Simulation summary

Calculations on intermetallic MnCu$_{2}$ (space group P-3m1) with LDA yield a formation energy per atom of 0.20 eV per atom.
With r2SCAN+D3(BJ), we obtain for a nanosheet of InTe (indium telluride) (space group R3m) (thickness 1 layer) (remark: doubtful: it includes the strain energy of another functional's geometry) a formation energy per atom of -0.39 eV per atom.
With r2SCAN, we obtain for intermetallic Ag$_{2}$CuSn (space group Pmm2) (remark: doubtful: it includes the strain energy of another functional's geometry) a formation energy per atom of 0.09 eV per atom.
With PBEsol, we obtain for NiZnAl4 (space group I422) a formation energy per atom of -0.23 eV per atom.
With r2SCAN+D3(BJ), we obtain for LiBeAs (lithium beryllium arsenide) (space group P4/nmm) (remark: doubtful: it includes the strain energy of another functional's geometry) a formation energy per atom of -0.58 eV per atom.
With PBEsol, we obtain for EuVSe$_{4}$ (europium vanadium selenide) (space group I4$_{1}$/amd) a formation energy per atom of -0.88 eV per atom.
With SevenNet-0 (machine-learned potential), we obtain for RuRh3Ni2 (space group C2/m) a formation energy per atom of 0.08 eV per atom.
Calculations on GeAs$_{3}$ (space group Im-3m) with MACE-MPA-0 (machine-learned potential) yield a formation energy per atom of 0.11 eV per atom.
Calculations on Cs2Y2Hg2Se3S3 (space group Cm) with MACE-MPA-0 (machine-learned potential) yield a formation energy per atom of -1.27 eV per atom.
With PBEsol, we obtain for In$_{2}$Al$_{3}$As$_{4}$Sb (space group Cm) a formation energy per atom of -0.27 eV per atom.
In experiments on TlSe (I4/mcm), the formation enthalpy is -61.3 kJ/mol (298 K). Calculations on tetragonal TlSe with rev-vdW-DF2 yield a formation energy per atom of -0.27 eV per atom.
When CoTe2 (Pnnm) is measured, the formation enthalpy is -19.5 kcal/mol (measured at 603-723 K, corrected to 298 K with estimated heat capacity change, emf cell). With LDA, we obtain for 1T-CoTe$_{2}$ (remark: doubtful: it includes the strain energy of another functional's geometry) a formation energy per atom of -0.27 eV per atom.
With SevenNet-l3i5 (machine-learned potential), we obtain for Zr$_{3}$CuPd$_{3}$Si$_{2}$ (zirconium copper palladium silicide) (space group P-62m) a formation energy per atom of -0.82 eV per atom.
Calculations on Si$_{3}$Ge$_{2}$C (space group Pm) with PET-OMat-S (machine-learned potential) yield a formation energy per atom of 0.29 eV per atom.
With PBE, we obtain for Al2CS (space group R3m) (remark: doubtful: it includes the strain energy of another functional's geometry) a formation energy per atom of 0.04 eV per atom.
Calculations on Ge$_{3}$Si$_{3}$N$_{8}$ (space group Pm) with SevenNet-l3i5 (machine-learned potential) yield a formation energy per atom of -0.58 eV per atom.